Simulation summary

r²SCAN run on Tb3PbLiTe3 (space group Pm-3m, #221), temperature: 300, doping: 20 (remark: 4f levels left out) finished: complexity factor with 10²⁰ electrons per cm³ at 300 K = 3.5, complexity factor with 10²⁰ holes per cm³ at 300 K = 3.1